Calculated properties

With RPBE, we obtain for WMoCo6 (space group P-6m2) (+1% biaxial strain in the (0001) plane, other dimensions held) a net magnetic moment of 0.2 μB/atom.
With MACE-MPA-0 (machine-learned potential), we obtain for W2VGeSi5 (space group Cm) a formation energy of -0.3 eV/atom.
With PET-MAD-S 1.6 (machine-learned potential), we obtain for HgPbSeTe (space group R3m) a volume of 38 Å³/atom.
With PBE, we obtain for a sheet of TiWS₂Se₂ a formation energy of -0.8 eV/atom.
With GFN1-xTB (tight binding), we obtain for a sheet of zirconium(IV) selenide (+2.4% uniaxial strain along a shortest lattice vector, other dimensions held) a theoretical smallest direct gap of 0.657 eV.
Calculations on TaSi3C4 (space group P3m1) with GFN1-xTB (tight binding) yield an elastic constant C33 of 368.9 GPa, an elastic constant C44 of 50.48 GPa, a Poisson's ratio (Hill average) of 0.311, a longitudinal speed of sound in a polycrystal of 7.190 km/s, a transverse speed of sound in a polycrystal of 3.766 km/s and an elastic Debye temperature of 548.9 K.
With MACE-MPA-0 (machine-learned potential), we obtain for Au₃Cu₃Sn₂ (space group R-3m) an elastic constant C11 of 130.4 GPa, an elastic constant C12 of 95.72 GPa, an elastic constant C13 of 79.60 GPa, an elastic constant C33 of 73.40 GPa and an elastic constant C44 of 2.47 GPa.
Calculations on BaMgF₂Cl₂ (space group Cm) with PET-MAD-S 1.6 (machine-learned potential) yield a volume of 21 Å³/atom.
With r2SCAN, we obtain for TiSi₄C₅ (space group Imm2) a theoretical band gap of 1.5 eV.
With PBEsol, we obtain for In3Al3N2Sb4 (space group P3m1) a theoretical band gap of 0.0 eV.
Calculations on a sheet of TiSSe with PBEsol yield a mean distance to the nearest neighbour of 2.459 Å, a height between the outermost atoms of 3.109 Å, a lattice constant a of 3.361 Å and a mean distance from the Ti site to its 6 nearest neighbours of 2.489 Å.
With SCAN, we obtain for Pb4SSe3 (space group Pmm2) (remark: doubtful) a hole mass (harmonic mean over directions) of 0.134 m_e.
With PBE, we obtain for gamma-trisilicon tetranitride (space group Fd-3m) a theoretical smallest direct gap of 3.337 eV. In the lab, Si3N4 (Fd-3m) shows a band gap of 4.8 eV (c (cubic)).
With PBEsol, we obtain for PdPt₅Al₆ (space group C2/m) a volume of 14 Å³/atom.
Calculations on Nb2SSe3 (space group P-6m2) (+1% biaxial strain in the (0001) plane) with LDA (remark: doubtful) yield a density of states within about 0.4 eV of the Fermi level of 0.720 states/eV per atom.
Calculations on selenium(II) iodide (space group P4₂/mnm) with LDA yield an elastic constant C11 of 17.01 GPa, an elastic constant C12 of 15.36 GPa, an elastic constant C13 of 4.81 GPa, an elastic constant C33 of 52.43 GPa and an elastic constant C44 of -0.93 GPa.
Calculations on ordered HgS₀.₆Se₀.₄ (space group R3m) with PET-MAD-S 1.6+D3(BJ) (machine-learned potential) yield an elastic constant C44 of 10.04 GPa.
With vdW-DF, we obtain for γ-silver monoiodide an energy relative to the P63mc structure of -4.20 meV/atom.
Calculations on MnSe2 (space group Fd-3m) (on the lattice of MnS2) with PBE yield a density of states within about 0.4 eV of the Fermi level of 0.489 states/eV per atom, a spin polarisation near the Fermi level of -8.75 %, a shear modulus (Hill average) of 24.31 GPa, a Young's modulus (Hill average) of 64.55 GPa, an elastic constant C11 of 92.62 GPa and an elastic constant C12 of 47.34 GPa.
With PBEsol, we obtain for Ga₆P₂As₃Sb (space group P3m1) a density of states within about 0.4 eV of the Fermi level of 0.427 states/eV per atom.
Calculations on Fe2Ga (space group Cmmm) with BLYP yield a net magnetic moment of 0.0 μB/atom.
With MACE-MPA-0 (machine-learned potential), we obtain for HfIr₃Rh₃As₄ (space group Amm2) (+2% biaxial strain in the (100) plane, other dimensions held) an energy relative to the unstrained cell of 15.51 meV/atom and a mean in-plane stress, positive in tension of 7.180 GPa.
With r2SCAN, we obtain for La₂YScO₆ (space group Amm2) (at 15 GPa) (remark: doubtful) a hole mass (harmonic mean over directions) of 1.191 m_e.
With PBEsol, we obtain for NaLiFe₂F₆ (space group Amm2) (+0.5% uniaxial strain along [100]) a largest spin moment on one atom of 3.644 μB, an energy relative to the unstrained cell of 0.016 meV/atom and a uniaxial stress, positive in tension of 0.195 GPa.
Calculations on a sheet of GeBiSbTe₄ with HSE06 yield a theoretical smallest direct gap of 1.300 eV.
With PBEsol, we obtain for TiSi2O6 (space group C222) (-2.25% biaxial strain in the (100) plane, other dimensions held) a mean electron effective mass of 2.86 m_e.
With PBEsol, we obtain for Mg4VN4 (space group P-43m) (spins ferromagnetic) a density of states within about 0.4 eV of the Fermi level of 0.306 states/eV per atom, a spin polarisation near the Fermi level of 89.03 % and a largest spin moment on one atom of 0.970 μB.
Calculations on Ga₄Al₄P₃As₅ (space group Pm) with PBEsol yield a formation energy of -0.4 eV/atom.
Calculations on HfPt₆Si₆ (space group P6/mmm) (at 10 GPa) with LDA (remark: doubtful) yield a density of states within about 0.4 eV of the Fermi level of 0.440 states/eV per atom.
With PBE, we obtain for A15 Mo₃Ga (+2% biaxial strain in the (001) plane, other dimensions held) a mean distance to the nearest neighbour of 2.581 Å, a shortest distance from Ga to its first shell of neighbours of 2.790 Å and a longest distance from Ga to its first shell of neighbours of 2.830 Å.
Calculations on ZnGaPS (space group R3m) (-0.5% biaxial strain in the (0001) plane) with WC yield a theoretical band gap of 1.8 eV.
Calculations on RuCo₂NiSi₈ (space group P2/m) with PBEsol yield a volume of 13 Å³/atom.